{"compound": "Sn₃SiO₈", "space_group": "Pmmm, orthorhombic", "system": "fixed Sn₃GeO₈ cell", "method": "PBEsol", "computed E_gap [eV]": 0.7}